DFT results

## substitutional Ta on a Ti site at the C54 TiSi₂(001)/Si-terminated 3C-SiC(111) coincidence interface, Ti-site substitutional, d = 3.4 Å from the interface plane, solute density 1 per 0.59 nm², commensurate at 3:7 surface cells, rotated through 10.7°, SiC lattice strained by 1.6% and 1%, axes labelled so a < b < c
DFT (r2SCAN) results
remark: not checked against measurements; an idealized interface, with no sites tried inside the SiC
segregation energy from a substitutional site in bulk TiSi2 (negative if bound): 0.23 eV

## Ru substituting for Si at the coincidence interface of C54 TiSi2(001) with Ru(0001), substituting on the most open Si site, one solute atom per 0.79 nm², matched at 1:3 surface cells, rotated by 29.9°, Ru strained by 2% and 1.4%, with a the shortest axis and c the longest
DFT (r2SCAN) results
remark: not checked against measurements; an idealized interface, with no sites tried inside the Ru
segregation energy from a substitutional site in bulk TiSi2 (negative if bound): -0.30 eV

## Co on the Ti site at the (113) twin boundary in C54 TiSi₂, area per solute 0.72 nm², axis convention a < b < c
DFT (r2SCAN) results
remark: not checked against measurements
segregation energy from a substitutional site in bulk TiSi2 (negative if bound) (most stable site): -1.83 eV